[rMS-RPBEl] RhPd5 (Cmmm), (010) surface, 11.6 Å film: mean density of states in a window of roughly ±0.2 eV centred on EF = 1.919 states/eV per atom